Calculations on Al3Ga2N4P in R3m, No. 160 with HISS yield a DOS near E_F (about ±0.4 eV) of 0.033 states/eV per atom.
Calculations on the (110) surface of CoNiCu3Al5 in P4mm (4.1 Å film) with PET-OMat-S (machine-learned potential) yield a surface energy of 1.32 J m⁻².